Calculated properties

Q: What does r²SCAN+rVV10 give for EuHg7GaP15 (Cm) (remark: the magnetic order is undecided)?
A: The net moment is 0.29 μB per atom.

Task: estimate the r²SCAN+rVV10 result for Ag13Cu4Te3I15 (Pmm2).
Answer: net moment 0.00 μB per atom

Q: What does r2SCAN give for K24Ir8O33 (Amm2) (remark: the magnetic order is undecided)?
A: The net moment is 0.12 μB per atom.

Task: estimate the PBEsol result for ScTiGe (P4/nmm).
Answer: net moment 0.00 μB per atom

Task: estimate the r2SCAN result for Ir2VO6 (P42/mnm).
Answer: net moment 0.00 μB per atom

Q: What does r2SCAN give for Sc4GeSe3 (I4/mmm)?
A: The net moment is 0.00 μB per atom.

Q: What does r2SCAN give for Sc6Ge2CSe3 (C2/m)?
A: The net moment is 0.00 μB per atom.

Q: What does r2SCAN give for Ti2CdN (P63/mmc)?
A: The net moment is 0.00 μB per atom.